Formula & Symmetry & System & Method & Remark & Result \\
\hline
Au$_{6}$InSn & Cmmm, #65 & - & LDA & - & D(E) averaged from about 0.4 eV below to about 0.4 eV above E$_{F}$ 0.336 states/eV per atom \\
Co$_{8}$InSiAl$_{6}$ & Fmmm, #69 & AFM, alternating (010) planes & r²SCAN & - & D(E) averaged from about 0.4 eV below to about 0.4 eV above E$_{F}$ 0.401 states/eV per atom; largest atomic spin magnetic moment 0.640 μB \\
Ti$_{4}$MoGeSi$_{2}$ & Cmmm, #65 & - & LDA & - & D(E) averaged from about 0.4 eV below to about 0.4 eV above E$_{F}$ 0.746 states/eV per atom \\
YTiNi & Pnma & - & r2SCAN+rVV10 & - & D(E) averaged from about 0.4 eV below to about 0.4 eV above E$_{F}$ 0.902 states/eV per atom \\
Zr4TiRuN6 & Amm2 & - & WC & - & D(E) averaged from about 0.4 eV below to about 0.4 eV above E$_{F}$ 0.405 states/eV per atom \\
Sn$_{7}$Pb$_{7}$Si$_{2}$ & P3m1, #156 & - & PBEsol & - & D(E) averaged from about 0.4 eV below to about 0.4 eV above E$_{F}$ 0.254 states/eV per atom \\
NiSn$_{4}$ & P3$_{1}$21, #152 & lattice parameters set to IrSn$_{4}$ values & rev-vdW-DF2 & - & D(E) averaged from about 0.4 eV below to about 0.4 eV above E$_{F}$ 0.455 states/eV per atom \\
RePd12 & Im-3 & - & r2SCAN-L & - & D(E) averaged from about 0.4 eV below to about 0.4 eV above E$_{F}$ 1.252 states/eV per atom \\
In4CuO7 & C2/m & at 4 GPa & LDA & - & D(E) averaged from about 0.4 eV below to about 0.4 eV above E$_{F}$ 0.079 states/eV per atom \\
CaRhAs & P213 & at 2 GPa & PBEsol & - & D(E) averaged from about 0.4 eV below to about 0.4 eV above E$_{F}$ 0.343 states/eV per atom \\
TaW3Co8 & P-4m2 & - & LDA & - & D(E) averaged from about 0.4 eV below to about 0.4 eV above E$_{F}$ 1.673 states/eV per atom; largest atomic spin magnetic moment 0.002 μB \\
ordered IrRh$_{2}$Al$_{1.5}$Ga$_{1.5}$ & Pmmm, #47 & uniaxial strain ε = +2.4% along [100] & v2-sregTM & doubtful: the average over energy may be far from the value at the Fermi level itself, and can even change the other way & D(E) averaged from about 0.4 eV below to about 0.4 eV above E$_{F}$ 0.334 states/eV per atom \\